## perovskite-structured GdScO$_{3}$, (001)-oriented film under -1% biaxial strain, space group P21/m
r²SCAN+rVV10 results
remark: not checked against measurements
⟨Gd–X⟩ bond length: 2.355 Å
length of the shortest bond to any gadolinium atom: 2.237 Å
effective coordination number (ECoN) of Gd: 6.1
maximum displacement of gadolinium atoms from their ideal sites: 0.37 Å
⟨Sc–X⟩ bond length: 2.086 Å
length of the shortest bond to any scandium atom: 2.060 Å